DFT results

## AgMg$_2$GaTe$_4$ (I$\bar{4}$2m, tetragonal)
HSE06 with spin-orbit coupling results
valley splitting of the valence edge in HSE06: 0.000 meV
excess of the least direct gap over the band gap with spin-orbit coupling in HSE06: 0.00 eV